{"formula": "WF₆ adsorbed on the α-cristobalite SiO₂ (101) surface (4.9 single silanols nm⁻²)", "case": "coverage 0.61 × 10¹⁴ cm⁻², molecular state", "xc": "r2SCAN+rVV10", "deformation energy of the surface [eV]": 0.01, "E_def(adsorbate) [eV]": 0.00, "interaction energy between the distorted adsorbate and distorted surface [eV]": -0.39, "adsorption energy contribution from nonlocal vdW correlation [eV]": -0.24}